Calculated properties

AlTi2N in P63/mmc, vacancy-mediated migration of bismuth, substitutional on the Al site, paired with V_Al
functional: optB86b-vdW on r2SCAN geometries
remark: the same calculation in r2SCAN missed its lab check
activation energy of diffusion at a fixed vacancy concentration: 0.29 eV

TiRu in Pm-3m, vacancy-mediated migration of potassium, substitutional on the Ti site, paired with V_Ti
functional: DFT (r2SCAN)
remark: this method missed its lab check; may not be converged with the cell's size; an upper bound
activation energy of diffusion at a fixed vacancy concentration: 2.48 eV